Simulation summary

- Mg adatom on a free-standing 1H-MoTe2 monolayer with a V_Te2 column vacancy (top and bottom Te of the same column missing), initial adsorption site, periodic layer of 61 atoms per supercell: HSE06+rVV10 on r2SCAN+rVV10 geometries highest occupied level relative to vacuum on the atom side -4.86 eV, LUMO energy referenced to vacuum at the atom-bearing face -3.84 eV
- 1H-WSe2 monolayer, free-standing, with two side-by-side Se vacancies in the upper Se plane and one Hf atom, adatom arriving from the upper side, at its relaxed position, 79-atom periodic layer: HSE06+rVV10 on r2SCAN+rVV10 geometries highest occupied level relative to vacuum on the atom side -5.20 eV, LUMO energy referenced to vacuum at the atom-bearing face -3.72 eV
- single Sb atom on freestanding monolayer 1H-MoTe2 with a V_Mo defect, initial adsorption site, periodic layer of 62 atoms per supercell: HSE06+rVV10 on r2SCAN+rVV10 geometries highest occupied level relative to vacuum on the atom side -4.99 eV, LUMO energy referenced to vacuum at the atom-bearing face -4.18 eV
- 1H-WSe2 monolayer, free-standing, with two side-by-side Se vacancies in the upper Se plane and one Mg atom, adatom arriving from the upper side, at its relaxed position, 79-atom periodic layer: HSE06+rVV10 on r2SCAN+rVV10 geometries highest occupied level relative to vacuum on the atom side -4.90 eV, LUMO energy referenced to vacuum at the atom-bearing face -3.87 eV